crystal; space group; case; theory; remark; result
reaction Ru(EtCp)(dmpd)* + O* → Ru(dmpd)* + cyclo[C(CH2CH3)(O)CHCHCHCH]* on Ru(0001) precovered with 7.5 O per nm²; -; 1.59 nm² cell, dmpd: 2,4-dimethylpentadienyl; harmonic transition-state theory on r2SCAN+rVV10//rev-vdW-DF2; "the same calculation in rev-vdW-DF2 missed its lab check on clean surfaces' barriers; the path may rise further; only an estimate, as no saddle converged; may be too fast, as any rise to the separated fragments isn't counted"; "log10 of the site-normalized forward rate constant in s⁻¹ at unit coverages, 200 °C -12.7; log10 of the site-normalized forward rate constant in s⁻¹ at unit coverages, 300 °C -8.0; log10 of the site-normalized forward rate constant in s⁻¹ at unit coverages, 400 °C -4.8"
bare Rh(111); -; "C atom (bonded to H, 2 C and Ru; C-C 1.45 to 1.46 Å, C-Ru 2.09 Å) of intact adsorbed Ru(EtCp)2, coverage 1.01 per nm²"; RPBE ΔSCF on r2SCAN+rVV10 geometries; "its lab check passed, but had no case like this; partly dissociated, with a bond stretched by over 18%"; C 1s core-electron binding energy (CEBE) from E_F on a scale anchored to one measured line 284.11 eV
monoclinic ZrO₂(1̄11), hydroxylated (4.5 bridging OH per nm²); -; reaction RuCpEt(CO)2 → Ru(C5H5)Et(CO)* + CO (RuCpEt(CO)2 = dicarbonyl(cyclopentadienyl)(ethyl)ruthenium), 1.33 nm² slab cell, gas phase at 10 Pa; transition-state theory on optB88-vdW//r2SCAN+rVV10; "r2SCAN+rVV10 missed its lab check on sticking probabilities; with estimated vibrations"; log10 of the surface reaction rate constant relative to the adsorbed state, k in s⁻¹, T = 250 °C -3.7
gaseous W(OEt)5; -; -; ωB97M-V//PBE0-D3(BJ); -; ground-spin-state multiplicity 2
aqueous conversion of [Y(H2PO4)(H2O)7]²⁺ (square antiprismatic, singlet, ligand bound by 1 phosphoryl O, protonated at phosphoryl O ×2) to [Y(H2PO4)(H2O)8]²⁺ (tricapped trigonal prismatic, singlet, ligand bound by 1 phosphoryl O, protonated at phosphoryl O ×2); -; "balanced by liquid water; ligand, in any protonation state: phosphate"; r2SCAN-D4/SMD//B3LYP-D4 with no outer waters; not checked against measurements; standard free energy change ΔG° at 25 °C 10.2 kJ mol⁻¹
bixbyite In₂O₃; -; fluorine–gallium complex (Fᵢ–Ga_In), q = -1, In site (6 × O, 2.18 Å); r2SCAN; -; "net Bader charge of one oxygen atom located 4.5 Å from the centre of the defect -1.28 e; average net Bader charge of 2 indium atoms at a distance of 5.6 Å from the defect centre 1.94 e"
one molybdenum atom on an unsupported, defect-free monolayer of InSe; -; -; RPBE on r2SCAN+rVV10 geometries; "the same calculation in r2SCAN+rVV10 missed its lab check; the top is a crossing of two electronic states; the highest hop lies on one face, not in the crossing"; saddle-point energy for permeation relative to the free atom -0.38 eV
dissociative (e,2e) reaction of gas-phase MgFCl leading to neutral MgF and the Cl⁺ ion; -; -; CCSD(T)//ωB97X-D3(BJ); not checked against measurements; minimum energy thermochemically required for the reaction at 0 K 17.64 eV
aqueous Br⁻; -; singlet; ωB97M-V/SMD//B3LYP-D4 with no outer waters; -; "energy of the highest occupied molecular orbital -8.432 eV; E_LUMO (possibly a diffuse state) 1.622 eV; continuum solvation free energy ΔG_solv -253.0 kJ mol⁻¹"
formation of Al(CH₃CH(CH₂)CH₃)3Cl* and Rh(CO)₂* from Al(CH₃CH(CH₂)CH₃)3* and RhCl(CO)₂* on the Al/Rh termination of RhAl(110); -; -; RPBE//rev-vdW-DF2; this method puts whole depositions too far uphill; reaction energy with each species adsorbed separately -0.75 eV
unfunctionalized (101̄0) face of ZnO in the wurtzite structure; -; "surface Zn atom (bonded to 3 O, and to Cl of the adsorbate; 0.1 Å above the adsorbate-free surface's top heavy atom; one of 4 alike) beside the adsorbed product of the step HfCl3* → HfCl2* + Cl* (earlier: HfCl4 dissociates at its bond to Cl), adsorption density 0.75 nm⁻²"; PBEsol ΔSCF on r2SCAN+rVV10 geometries; "its lab check passed, but had no case like this; its calibration, in a metal, may not carry over; the product may have lower forms"; Zn 2p3/2 core-level binding energy (CLBE, from the surface's pre-adsorption vacuum level, aligned to one measured peak) 1026.66 eV
a-InGaZnO₄ obtained at a quenching rate of 270 K ps⁻¹; -; In atom (bonded to 5 O at 2.04 to 2.41 Å), sample 6, generated by quenching, no defect introduced; r2SCAN with semicore states; "such values missed their lab check, which had only other elements; a learned potential made the glass"; ¹¹⁵In quadrupole coupling C_Q (eQV_zz/h) 246 MHz
Nb2P5; Pnma; -; RPBE//rev-vdW-DF2; not checked against measurements; "ΔG_f(200 °C) in the harmonic approximation, relative to solid Nb and black P -0.557 eV/atom; ΔG_f(300 °C) in the harmonic approximation, relative to solid Nb and black P -0.551 eV/atom; ΔG_f(400 °C) in the harmonic approximation, relative to solid Nb and black P -0.546 eV/atom"
CH₃CH₂CH surface species on a TaSi₂(101̄2) slab with silicon termination; -; -; rev-vdW-DF2; -; "Bader charge on the adsorbate (net) -1.30 e; work function change upon adsorption at one adsorbate per 1.53 nm² -0.30 eV; highest adsorbate normal-mode frequency (harmonic approximation) 3013 cm⁻¹"
bare silicon (001) wafer surface, 2×1 reconstructed; -; reaction SiHCl3(g) → SiCl3* + H* (dissociative adsorption) at neighbouring atoms of two dimers in one row (bare Si and bare Si), 2.36 nm² simulation cell; rev-vdW-DF2//r2SCAN+rVV10; "r2SCAN+rVV10 missed its lab check on barriers; the path was followed in a higher electronic state"; "activation energy from the adsorbed state 0.23 eV; saddle-point energy relative to the separated reactants -0.17 eV; ΔE‡_rev 1.85 eV; maximum uphill energy along the reaction pathway, from any state to any later one 0.23 eV"
inward diffusion of C at the Co/Si-terminated CoSi2(110) surface; -; 1.2 C atoms/nm², from its most stable site on the surface to that up to 2.15 Å deep; rev-vdW-DF2; "not checked against measurements; a lower route may have been missed"; "zero-point-exclusive overall barrier height 0.70 eV; zero-point energy correction to the barrier -0.04 eV; prefactor of the rate constant at 300 °C 9e+12 s⁻¹"